Calculated properties

Task: estimate the HSE06 hybrid DFT result for In2S5Zr in #164 (remark: or more).
Answer: HSE06 conduction-band effective mass in the heavy-mass direction 50 m0